Computed values

When rhombohedral Cs3VBr6 [R-3c] is calculated with r2SCAN+U+rVV10, the valence-band hole effective mass within the ab plane is 10 m_e and the c-axis hole mass mh,c is 30 m_e.
When Ca3Rh7B2 [R-3m] is calculated with DFT (r2SCAN), the dNN(Rh–B) is 2.15 Å, the nearest-neighbour Rh–Rh distance is 2.67 Å, the dNN(Ca–Rh) is 3.08 Å and the nearest-neighbour Ca–Ca distance is 3.16 Å.
We ran r2SCAN+rVV10 on GdYC2I2 [Cm] and found that its volume per atom is 24.9 Å³ per atom.
We ran DFT (r2SCAN) on tetragonal ThOSe [P4/nmm] and found that its shear modulus μ is 63.8 GPa, its modulus of elasticity in tension is 163 GPa, its Poisson ratio is 0.28, its ρ_calc is 9.42 g/cc, its incompressibility K is 122 GPa and its elastic anisotropy (universal index) is 0.38. Experimentally, it has a density of 9.49 g/cm³ (PbFCl type, X-ray density, X-ray diffraction).
We ran DFT (r2SCAN) on orthorhombic CaCuScTe2Se [Cmcm] and found that its electron effective mass mn* (density of states) is 0.69 m_e, its effective density of states for electrons at T = 300 K is 1.4e+19 cm^-3, its CB1–CB2 separation is 0.22 eV, its hole effective mass is 0.50 m_e, its density-of-states mass md* for holes is 0.69 m_e and its effective density of states at the valence band edge at 300 K is 1.4e+19 cm^-3.
We ran DFT (r2SCAN) on monoclinic Mg17AuAl11 [Cm] and found that its ρλ product along the least favorable axis is 21.1 ×10⁻¹⁶ Ω m².
When YFe2Al9 [I41/amd] is calculated with DFT (r2SCAN), the mean Bader charge on yttrium atoms is 1.61 e, the mean Bader charge on iron atoms is -3.94 e and the mean Bader charge on aluminum atoms is 0.70 e.
When monoclinic LaAcS4 [Cm] is calculated with r2SCAN + SOC, the valence-band spin-splitting energy is 1 meV, the spin-splitting energy ΔE (CB) is 0.00 meV and the conduction-band spin-splitting coefficient α is 0.06 eV Å.
When monoclinic Sn2SiS4 [P21/c] is calculated with r2SCAN+rVV10, the Vzz at the Si nucleus is 0.82 ×10²¹ V/m² and the Si quadrupolar asymmetry parameter ηQ is 0.44.
When Gd2W2O9 [P-1] is calculated with DFT (r2SCAN), the ΔEf is -2.96 eV atom⁻¹. Measurements on Gd2W2O9 (P21/c) find a formation enthalpy of -3795 kJ/mol (298 K).
When monoclinic V2I3Br3 [Pm] is calculated with r2SCAN+U+rVV10, the ΔEf is -0.78 eV atom⁻¹.
When monoclinic BaSn5Te6 [C2/m] is calculated with r2SCAN+rVV10, the bulk modulus divided by modulus of rigidity is 2.07, the longitudinal acoustic velocity is 3.32 km s⁻¹, the S-wave velocity VS is 1.80 km s⁻¹, the mean sound speed is 2.01 km s⁻¹, the TD is 185 K and the κL,min is 0.37 W/m-K.
We ran r2SCAN+rVV10 on monoclinic UOI3 [C2/m] and found that its net magnetization is 0.00 μ_B/atom.
We ran r2SCAN + SOC on monoclinic C4H4Li2O6 [Cc] and found that its valence-band spin-splitting energy is 2 meV and its spin-splitting energy ΔE (CB) is 0.00 meV.
We ran r2SCAN+rVV10 shifted to the HSE06 gap on monoclinic KCaAsS4 [P21/m] and found that its threshold energy for direct absorption of 1 per micrometer is 3.27 eV, its calculated E_onset − Eg is 0.27 eV, its threshold energy for direct absorption of 10 per micrometer is 3.99 eV, its direct optical absorption coefficient α at λ = 589 nm is 0.00 per μm and its limiting efficiency of a 0.5-micrometre-thick solar cell based on the direct absorption spectrum is 2.4 %.
We ran r2SCAN+rVV10 on monoclinic Ba2InGa2Sb4 [C2/m] and found that its calculated E_gap with SO coupling is 0.00 eV.